monoclinic Li7I8 (C2) by r²SCAN+D4 => volume 33 Å³/atom